Calculations on an O vacancy near the interface of amorphous HfO2 on amorphous SiO2 (1.2 Å into the amorphous HfO2 from interface 1) with DFT-HSE06 (remark: one site in one model; a nearby site is lower; a lower state of another sort isn't counted; a lower structure may be missing; this method missed its lab check) yield a Fermi level above the amorphous HfO<sub>2</sub> VBM at which charge states +2 and 0 have equal formation energy of 3.84 eV.